First-principles data

triclinic RbKSnS3 (space group #2) was studied in r²SCAN+rVV10, where its effective mass of electrons at an angle of 12° to [10−1] equals 0.43 m_0, its conduction-band effective mass 19° off the ac-plane normal equals 0.51 m_0 and its effective mass of electrons at an angle of 9° to [111] equals 0.59 m_0. Within r²SCAN+rVV10, rhombohedral La8SiAs3Te4 (space group #166) is found to have an interband part of Im ε(ω) at a photon energy of 0.5 eV of 1.7, an interband part of Im ε(ω) at a photon energy of 0.75 eV of 2.8, an interband part of Im ε(ω) at a photon energy of 1 eV of 1.9, an interband part of Im ε(ω) at a photon energy of 1.25 eV of 1.8, an interband part of Im ε(ω) at a photon energy of 1.5 eV of 4.3 and an interband part of Im ε(ω) at a photon energy of 2 eV of 3.4. orthorhombic KNaMnH9 (space group #62) was studied in r2SCAN, where its electron effective mass along b equals 1.2 m_0, its electron effective mass m_e* along the a direction equals 4.9 m_0 and its electron mass parallel to the c-axis equals 6.7 m_0. Within r2SCAN, LaScRu (space group P4/nmm) is found to have a L* (CIELAB colour) of 78, an a* of 0.00, a color parameter b* of 2 and a chroma in the CIE L*a*b* colour space of 2. Ba2OsO5(OH) (space group Cm) was studied in r2SCAN, where its mean atomic spin moment of osmium including its induced spin density equals 1 μB. Within r2SCAN, rhombohedral Ba6PdPtAu2 (space group #146) is found to have a formation energy from the elements of -0.64 eV atom⁻¹. Within r2SCAN, Ba2MgReO6 (space group Fm-3m) is found to have a ratio of absorption cross-section to particle volume for a small sphere suspended in water at wavelengths of 400 to 700 nm of 0.62 μm²/μm³ and a ratio of absorption cross-section to particle volume for a small sphere suspended in water at wavelengths of 700 to 1350 nm of 0.49 μm²/μm³. Bi2O2S (space group Pnnm) was studied in r2SCAN, where its elastic stiffness constant C11 equals 71.5 GPa, its elastic stiffness constant C12 equals 31.9 GPa, its elastic stiffness constant C13 equals 28.1 GPa, its elastic stiffness constant C22 equals 127 GPa, its elastic stiffness constant C23 equals 38.3 GPa and its elastic stiffness constant C33 equals 147 GPa.